DFT results

According to RPBE//rev-vdW-DF2, the elementary step CH3CN* + O* → CH2CN* + OH* on Ni(111) has an activation barrier from the separately adsorbed reactants of 1.34 eV.
According to r2SCAN+rVV10, the tetragonal P42/nmc phase of HfO2 with 6.25% Si on cation sites, the dopants filling neighbouring cation planes one after another, planes normal to the polar phase's b axis (relaxed lattice, Hf30Si2O64 simulation cell) has a mean Born effective charge of Si of 3.72 e, a mean Born effective charge of Hf of 5.26 e and a mean Born effective charge of O of -2.58 e.
At the r2SCAN+rVV10//rev-vdW-DF2 level, CH3CHI on Ru(0001) (remark: the same calculation in rev-vdW-DF2 missed its lab check) shows a formation energy (against CH4(g), HI(g) and H2(g)) of 1.93 eV.
According to r2SCAN-D4//ωB97X-D3(BJ), gaseous Ru(Me-amd) (name: (N,N'-dimethylacetamidinato)ruthenium) (remark: a ground state's spin is unsure) has an electronic energy of the doublet relative to the quartet of 0.03 eV.